First-principles data

1. NH2 adsorbed on bare WC(0001), ending in W, coverage 1.14 per nm², intact: rev-vdW-DF2 (remark: at best metastable, as a reacted form is lower in r2SCAN+rVV10) shortest bond from adsorbate N to surface W 2.14 Å